{"formula": "Bi3Sb (bismuth antimonide)", "sg": "Cm", "case": "uniaxial strain ∥ [100]: +0.75%", "xc": "DFT (PBE)", "lattice constant a [Å]": 8.479, "lattice constant b [Å]": 4.530, "lattice constant c [Å]": 7.840, "density [g/cm³]": 8.681, "mean distance to the nearest neighbour [Å]": 3.048, "shortest distance from Sb to its first shell of neighbours [Å]": 3.030}